{"compound": "encounter complex in the gas-phase protolytic reaction of Al(CH3)2Cl with CH3SH yielding Al(CH3S)(CH3)2 and HCl", "system": "singlet state", "method": "PBE0-D3(BJ)//ωB97X-D3(BJ)", "remark": "not checked against measurements", "ΔH(298 K) relative to separated reactants [kJ mol⁻¹]": -74.8}
{"compound": "the reactant complex of the gas-phase protolysis Al(CH3)2Cl + PH3 → Al(CH3)2(PH2) + HCl", "system": "singlet", "method": "PBE0-D3(BJ)//ωB97X-D3(BJ)", "remark": "not checked against measurements", "ΔH(298 K) relative to separated reactants [kJ mol⁻¹]": -55.9}
{"compound": "intermediate of the gas-phase ligand exchange Nb(CH3O)5 + SiH3N(CH3)2 → Nb(N(CH3)2)(CH3O)4 + SiH3OCH3", "system": "singlet, with both the reactant and the product bonds", "method": "PBE0-D3(BJ)//ωB97X-D3(BJ)", "remark": "not checked against measurements", "ΔH(298 K) relative to separated reactants [kJ mol⁻¹]": -55.6}
{"compound": "reactant-side complex (gas-phase ligand exchange, SnH3(CH3) + AlH3 → SnH4 + AlH2(CH3))", "system": "singlet state", "method": "ωB97M-V//ωB97X-D3(BJ)", "remark": "not checked against measurements", "ΔH(298 K) relative to separated reactants [kJ mol⁻¹]": -32.8}
{"compound": "reactant complex of the gas-phase ligand exchange Rh(EtCp)(CO)2 + AlCl3 → RhCl(CO)2 + Al(EtCp)Cl2", "system": "singlet state", "method": "PBE0-D3(BJ)//ωB97X-D3(BJ)", "remark": "not checked against measurements", "ΔH(298 K) relative to separated reactants [kJ mol⁻¹]": -115.8}
{"compound": "the product complex of the gas-phase ligand exchange IrF6 + Ga(CH3)3 → Ir(CH3)F5 + Ga(CH3)2F", "system": "quartet", "method": "r2SCAN-D4//ωB97X-D3(BJ)", "remark": "not checked against measurements; strong spin-orbit coupling is left out", "ΔH(298 K) relative to separated reactants [kJ mol⁻¹]": -284.2}
{"compound": "the product complex of the gas-phase ligand exchange Ir(acac)3 + BH3 → IrH(acac)2 + BH2OC(CH3)(CHC(CH3)(O))", "system": "singlet; acac: acetylacetonate", "method": "ωB97M-V//ωB97X-D3(BJ)", "remark": "not checked against measurements", "ΔH(298 K) relative to separated reactants [kJ mol⁻¹]": -143.3}
{"compound": "reactant-side complex (gas-phase ligand exchange, Ga(CH3)2F + Al(CH3)3 → Ga(CH3)3 + Al(CH3)2F)", "system": "singlet state", "method": "ωB97M-V//ωB97X-D3(BJ)", "remark": "not checked against measurements", "ΔH(298 K) relative to separated reactants [kJ mol⁻¹]": -50.6}
{"compound": "reactant complex of the gas-phase abstraction Rh(EtCp)(cod) + H → Rh(cyclo[C(CHCH3)CHCHCHCH])(cod) + H2", "system": "doublet; cod: 1,5-cyclooctadiene", "method": "PW6B95-D3(BJ)//ωB97X-D3(BJ)", "remark": "not checked against measurements", "ΔH(298 K) relative to separated reactants [kJ mol⁻¹]": -83.0}
{"compound": "post-reaction complex of the gas-phase protolysis Nb(N(CH3)2)5 + N2H4 → Nb(N(CH3)2)4(NH2NH) + HN(CH3)2", "system": "singlet state", "method": "r2SCAN-D4//ωB97X-D3(BJ)", "remark": "not checked against measurements", "ΔH(298 K) relative to separated reactants [kJ mol⁻¹]": -47.1}
{"compound": "intermediate in the gas-phase ligand-exchange reaction Ta(CH3O)5 + SiH2Cl2 → Ta(CH3O)4Cl + SiH2ClOCH3", "system": "singlet, with both the reactant and the product bonds", "method": "PW6B95-D3(BJ)//ωB97X-D3(BJ)", "remark": "not checked against measurements", "ΔH(298 K) relative to separated reactants [kJ mol⁻¹]": -44.9}
{"compound": "the reactant complex of the gas-phase protolysis SiBr3OH + H2O → SiBr2(OH)2 + HBr", "system": "singlet", "method": "PBE0-D3(BJ)//ωB97X-D3(BJ)", "remark": "not checked against measurements", "ΔH(298 K) relative to separated reactants [kJ mol⁻¹]": -32.9}
{"compound": "product complex of the gas-phase abstraction MoH2(EtCp)2 + H → MoH(EtCp)2 + H2", "system": "spin doublet", "method": "PBE0-D3(BJ)//ωB97X-D3(BJ)", "remark": "not checked against measurements", "ΔH(298 K) relative to separated reactants [kJ mol⁻¹]": -146.6}
{"compound": "the reactant complex of the gas-phase abstraction ScCp2Cl + GeH3 → ScCp2 + GeH3Cl", "system": "doublet", "method": "r2SCAN-D4//ωB97X-D3(BJ)", "remark": "not checked against measurements", "ΔH(298 K) relative to separated reactants [kJ mol⁻¹]": -38.1}
{"compound": "reactant complex of the gas-phase oxygen transfer MoCp(CO)(NO) + N2O → MoOCp(CO)(NO) + N2", "system": "singlet state", "method": "PBE0-D3(BJ)//ωB97X-D3(BJ) (ωB97X-V for some structures)", "remark": "not checked against measurements", "ΔH(298 K) relative to separated reactants [kJ mol⁻¹]": -111.6}
{"compound": "encounter complex in the gas-phase protolytic reaction of W(OH)Cl4 with H2O yielding W(OH)2Cl3 and HCl", "system": "spin doublet", "method": "r2SCAN-D4//ωB97X-D3(BJ)", "remark": "not checked against measurements; strong spin-orbit coupling is left out", "ΔH(298 K) relative to separated reactants [kJ mol⁻¹]": -63.5}